* Ta2Ni3S8 (Pbam): r2SCAN meta-GGA n-type DOS effective mass 2.0 mₑ, effective density of states for electrons at T = 300 K 6.9e+19 cm⁻³, energy difference between the first and second conduction bands 0.00 eV, hole effective mass m_p* 2.6 mₑ, valence-band density-of-states effective mass 4.5 mₑ, hole effective density of states (Nv) at 300 K 2.4e+20 cm⁻³
* V₄Rh₅As₅ (No. 82): r2SCAN meta-GGA electron mass m* in the basal (ab) plane 1.5 mₑ, effective mass of electrons along the crystallographic c axis 0.67 mₑ